BP (P6_3/mmc, No. 194), isolated sheet, 1 monolayer | DFT (r2SCAN) | electron affinity (EA): 4.16 eV
Ga2NAs (R3m), (11-20) surface, 5.4 Å film | DFT-PBEsol | electron affinity (EA): 4.60 eV
3R-WS2 (R3m), sheet, 2 layers | PBE+D3(BJ) (remark: doubtful) | electron affinity (EA): 3.83 eV
Bi2Te3 (R-3m, No. 166), isolated sheet, 1 monolayer | PBE+D3(BJ) | electron affinity (EA): 4.31 eV [lab value: Bi2Te3 (R-3m): electron affinity 5.2 eV]
Ga2AsSb, thin (11-20)-oriented layer, around 8 Å thick, {110} surface in the parent cubic setting, substitutional P on the outermost As sites | DFT-PBEsol | electron affinity (EA): 4.04 eV
InGaSSe (R3m), sheet, 3 layers | DFT (LDA) (remark: doubtful) | electron affinity (EA): 5.61 eV
MoWO6 (Pmc2_1, No. 26), isolated sheet, 2-layer slab | rVV10 (remark: doubtful) | electron affinity (EA): 8.07 eV
cubic AlAs (110) surface, film thickness 4.1 Å | PBEsol+D3 | electron affinity (EA): 3.63 eV [lab value: AlAs (zincblende, F-43m): electron affinity 3.5 eV (298 K)]
Y2CH2 (11-20) surface (P-3m1, No. 164), film thickness 3.6 Å | DFT-PBEsol | electron affinity (EA): 1.81 eV
SnHfO4 (010) surface (Cmmm, No. 65), film thickness 13.7 Å | HSE06@PBE | electron affinity (EA): 5.06 eV
BiSbTe3, isolated sheet | DFT-PBEsol | electron affinity (EA): 4.38 eV
Ga2SeS (P3m1, No. 156), isolated sheet, 3-layer slab | DFT (LDA) (remark: doubtful) | electron affinity (EA): 4.66 eV